First-principles data

crystal	space group	system	method	remark	result
Zr	P63/mmc	C trapped at a vacancy, vacancies in equilibrium, under 1 bar each of CH4 and H2, if no compound forms	r²SCAN	not checked against measurements; a site further from the vacancy may bind it more; beyond the dilute limit, so only a formal value	common logarithm of the equilibrium C-to-host atom ratio in solid solution at 800 °C 0.2
tetragonal Ta₄N₃	I4/mmm, no. 139	C at an interstitial site, in equilibrium with CH₄ and H₂ at 1 bar each, compound phases excluded	PBEsol on rescaled r²SCAN geometries	not checked against measurements; beyond the dilute limit, so only a formal value	common logarithm of the equilibrium C-to-host atom ratio in solid solution at 100 °C -1.4; common logarithm of the equilibrium C-to-host atom ratio in solid solution at 400 °C 1.1; common logarithm of the equilibrium C-to-host atom ratio in solid solution at 800 °C 2.5